Computed values

| crystal | space group | functional | elastic Debye temperature [K] |
|---|---|---|---|
| VPd2 | Immm | r²SCAN | 387.6 |